Computed values

| formula | case | functional | remark | bond length averaged over the stretching bonds [Å] |
|---|---|---|---|---|
| hydroxylated α-cristobalite SiO2(101) (single silanols, 4.9 OH/nm²) | band of the O-H stretch of hydrogen-bonded OH bonded to Si (the lower in wavenumber of 2 such; one mode per cell) at the reacting site after the step O-H* + SiMe3(OEt) → O-SiMe2(OEt)* + CH4, computational cell 1.6 nm² in area | rev-vdW-DF2 | the product may have lower forms | 0.991 |